Th2AgAuIn2 [P63mc] by DFT-r2SCAN -> net spin moment 0.0 μ_B/atom
AuCuLi2O4 [No. 69] by DFT-r2SCAN -> net spin moment 0.0 μ_B/atom
CuZrIO6 [P312] by HSE06+D3 -> net spin moment 0.0 μ_B/atom
MnKI3 [No. 62] by r2SCAN+U -> net spin moment 0.0 μ_B/atom